cubic FeCo (space group Pm-3m, cubic)
functional: WC
D(E) averaged from about 0.2 eV below to about 0.2 eV above EF: 0.749 states/eV per atom
average band velocity magnitude at EF: 3.448 10⁵ m/s
spin polarisation in the vicinity of the Fermi level: -61.43 %
maximum local spin moment: 2.699 Bohr magnetons
lab value: ordered moment = 2.9 μB (for Fe)

rhombohedral PtTe (space group R-3m, rhombohedral), biaxially strained by +1.5% in the (0001) plane
functional: DFT (PBE)
D(E) averaged from about 0.2 eV below to about 0.2 eV above EF: 0.494 states/eV per atom
average band velocity magnitude at EF: 7.656 10⁵ m/s

rhombohedral AlInNSb (space group R3m, rhombohedral), [0001]–[1-100] shear strain: +1.5%
functional: DFT (PBE)
D(E) averaged from about 0.2 eV below to about 0.2 eV above EF: 0.245 states/eV per atom
strain energy: 0.339 meV per atom
tangential stress: 0.334 GPa

orthorhombic InAg3 (space group Cmmm, orthorhombic)
functional: DFT (PBE)
D(E) averaged from about 0.2 eV below to about 0.2 eV above EF: 0.301 states/eV per atom

trigonal TiZrS3Se (space group P3m1, trigonal), under uniaxial strain of +2% in the [11-20] direction, other dimensions fixed
functional: DFT-LDA
D(E) averaged from about 0.2 eV below to about 0.2 eV above EF: 0.193 states/eV per atom

rhombohedral IrRu5 (space group R32, rhombohedral)
functional: r2SCAN meta-GGA
D(E) averaged from about 0.2 eV below to about 0.2 eV above EF: 0.815 states/eV per atom

hexagonal MoTiN2 (space group P6_3/mmc, hexagonal), in the unit cell of WMoN2
functional: DFT-LDA
D(E) averaged from about 0.2 eV below to about 0.2 eV above EF: 0.366 states/eV per atom

monoclinic RuNi2IrSi4 (space group Pm, monoclinic), at 6 GPa
functional: DFT-LDA
D(E) averaged from about 0.2 eV below to about 0.2 eV above EF: 0.325 states/eV per atom